DFT results

DFT (LDA) predicts that ordered GeS₀.₂₅Se₀.₇₅ [Pm] (+2.4% biaxial strain in the (001) plane) has a directionally averaged hole effective mass (harmonic mean) of 0.532 m₀.